* wurtzite GaN (P63mc), As on N's site next to Fe on Ga's site, charge 0, spin 5/2, about C3v symmetry, nucleus: Ga with 4 N at 1.94 to 1.96 Å, 3.22 Å from the atom with the most spin, mean of 6 alike: DD-PBE0 on HSE06 geometries (remark: the isotropic part lacks core polarization) isotropic ⁶⁹Ga hyperfine coupling a 8.24 MHz, axial ⁶⁹Ga hyperfine coupling b (A∥ = a + 2b) 1.01 MHz